Computed values

According to r2SCAN, tetragonal Rb4MgH6 (P4/mnc) has a hole effective mass mh* in the (001) plane of 37 m0 and a hole effective mass along the c axis of 2.6 m0.
At the r2SCAN level, rhombohedral ZrTiMn4 (R3m) shows a theoretical band-gap energy of 0.00 eV.